ordered AlP0.2As0.6Sb0.2 (space group C222, No. 21), 40% unlike-species pairs, C2 ordering by r2SCAN (remark: doubtful: a label or description may not fit the structure that was computed) → energy per atom referenced to the Imm2-ordered phase with 20% unlike pairs 2.066 meV/atom